According to HSE06, AlCmO$_{3}$ (space group R$\bar{3}$c, no. 167) has a calculated bandgap of 6.07 eV.

According to r²SCAN+rVV10, rubidium silver bismuth selenide (RbAgBi$_{2}$Se$_{4}$) (space group Cmc2$_{1}$, no. 36) has a calculated bandgap of 0.75 eV.

At the PBE level, Ba$_{4}$KOSb$_{3}$ (space group I4/mcm, no. 140) shows a calculated bandgap of 1.04 eV.

At the HSE06 level, Bi2SiO5 (space group Cmc21) shows a calculated bandgap of 4.02 eV.